1. rubidium calcium chloride (Rb2CaCl4) in I4/mmm, no. 139: HSE06+BSE binding energy of the lowest direct exciton 1.045 eV, energy of the lowest bright exciton 5.259 eV, refractive index at 589 nm with excitons 1.713
2. HgRb2SiSe4 in I-42m, no. 121, using the K2HgSiSe4 cell parameters: HSE06+BSE binding energy of the lowest direct exciton 0.471 eV, energy of the lowest bright exciton 2.491 eV